Computed values

formula, space group, case, functional, remark, formation energy [eV]
tetragonal Sr₂Ir₃PtGa₄, P4̄m2, "neutral platinum self-interstitial, 30-atom supercell, referenced to the pure elements", TM, doubtful: it includes the strain energy of another functional's geometry, 1.55
rhombohedral ordered Cd₀.₂₅Zn₀.₇₅S, R3m, "neutral missing sulfur atom (site 1 of 4), 32-atom supercell, referenced to the pure elements", PBEsol, -, 3.77
monoclinic ordered In₀.₇₅Al₀.₂₅P₀.₇₅As₀.₂₅, Cm, "neutral indium on the phosphorus site (site 1 of 2), 32-atom supercell, referenced to the pure elements", SevenNet-l3i5 (machine-learned potential), -, 2.00
monoclinic ordered Mg₀.₁₂₅Zn₀.₈₇₅O, C2, "neutral missing zinc atom (site 4 of 4), 32-atom supercell, referenced to the pure elements", PBEsol, -, 5.69
orthorhombic WSi₅C₆, Pmm2, "neutral missing tungsten atom, 48-atom supercell, referenced to the pure elements", r2SCAN, -, 1.76
tetragonal ordered Mg₀.₅Zn₀.₅O, P4̄2₁m, "neutral missing zinc atom (site 1 of 2), 32-atom supercell, referenced to the pure elements", r2SCAN+D3(BJ), -, 6.37
CoAl2, P4/mmm, "neutral Al vacancy, 24-atom cell, Al-rich", HSE06, doubtful: it includes the strain energy of another functional's geometry, 2.40
cubic TaRuNi₄, F4̄3m, "neutral missing nickel atom, 24-atom supercell, referenced to the pure elements", r2SCAN, -, 1.64
monoclinic Bi₃SbSTe₅, Cm, "neutral missing tellurium atom (site 1 of 5), 30-atom supercell, referenced to the pure elements", SevenNet-l3i5+D3(BJ) (machine-learned potential), -, 1.35
monoclinic SrCa₂YSe₄, P2/m, "neutral calcium on the selenium site (next to 3 Ca, 2 Sr and 1 Y), 32-atom supercell, referenced to the pure elements", HSE06, doubtful: it includes the strain energy of another functional's geometry, 8.16
InAl3P2As2, P3m1, "neutral Al-on-In antisite, 72-atom cell, from the pure elements", PBEsol, -, -0.79
Ga8TeSe6S, P3m1, "neutral Se vacancy (site 5 of 6), 48-atom cell, from the pure elements", r2SCAN+rVV10, -, 3.23